First-principles data

## dissociation of adsorbed CH3CH2OH into adsorbed CH3CHOH and H on Br-precovered Mo(110) (5.3 Br atoms per nm²), 1.12 nm² cell
r2SCAN+rVV10//rev-vdW-DF2 results
remark: not checked against measurements; the layer rearranges into a higher form than its reference, and a lower one may exist
energy of reaction with all species adsorbed separately: 0.05 eV

## the reaction CH2C(C)CH2* → CH2C(C)CH* + H* on Ru(10-15)
RPBE//rev-vdW-DF2 results
remark: not checked against measurements
energy of reaction with all species adsorbed separately: 0.62 eV

## amorphous SiO2 slab with 4.1 Si-bound CH3 groups per nm² of surface, etch step (*O)2Si(CH3)2 + HF(g) + HF(g) → (*O)2SiF(CH3) + CH4(g) + HF(g) (HF replacing CH3, with a second HF as the proton's relay), at the Si that starts bonded to O at 1.64, O at 1.65, C at 1.84 and C at 1.85 Å, whose 1.85 Å bond breaks, 1.45 nm² cell
r2SCAN+rVV10 results
remark: not checked against measurements; may include the release of crowding strain; one patch of a glass that a learned potential made; one site of one small amorphous model
energy of reaction for infinitely separated reactants and products: -1.66 eV
reaction energy from separated reactants to adsorbed products: -2.24 eV

## CCH2CH2CCCH2CHC* dissociation to CCH2CH2CCCHCHC* + H* at the (111) surface of iridium
RPBE//rev-vdW-DF2 results
remark: not checked against measurements
energy of reaction with all species adsorbed separately: 0.02 eV